Simulation summary

the aqueous cleavage of the Si-O bond of SiF3-OSi(OH)3 (a cluster model of SiO2) by water (helped by NH4⁺), 3 further explicit waters, etchant at 1 mol/L, associative path by ωB97M-V/SMD//B3LYP-D4 (remark: this method missed its lab check) → Gibbs energy change ΔG for forming the prereaction complex from the separated reactants at 25 °C 19.7 kJ/mol, relative Gibbs energy of TS1 (Si-O formation, 25 °C, separated reactants taken as zero) 27.0 kJ/mol, ΔG(INT1, adduct) at 25 °C relative to separated reactants 17.6 kJ/mol, free energy of the hydrogen-transfer transition state TS2 with respect to the isolated reactants at 25 °C 21.0 kJ/mol, Gibbs energy ΔG of the 2nd intermediate (addition complex) relative to the infinitely separated reactants at 25 °C 11.7 kJ/mol, free energy of the H-transfer transition state TS3 relative to the isolated reactants at 25 °C 33.4 kJ/mol
loss of a neutral Cu atom on electron ionization of gaseous Cu(C₂H₄) to leave C₂H₄⁺ and 2 free electrons by PBE0-D3(BJ)//ωB97X-D3(BJ) (remark: not checked against measurements) → thermochemical threshold Eth(0 K) 10.45 eV
loss of one F atom from adsorbed AlHF₂ to the Al/Rh-terminated RhAl(110) surface, leaving AlHF* and F* by harmonic transition-state theory on r²SCAN+rVV10//rev-vdW-DF2 (remark: the same calculation in rev-vdW-DF2 missed its lab check on barriers) → log10 of the forward rate coefficient in s⁻¹ at 200 °C 1.9, log10 of the forward rate coefficient in s⁻¹ at 300 °C 3.9, log10 of the forward rate coefficient in s⁻¹ at 400 °C 5.3, log₁₀ of the surface reaction probability per collision from the gas phase at 300 °C 0.0
gas-phase reaction ZnCl2(NCMe) → ZnCl2 + MeCN, NCMe: acetonitrile by ωB97M(2)//PBE0-D3(BJ) (remark: not checked against measurements) → BDE at 298 K 58.7 kJ/mol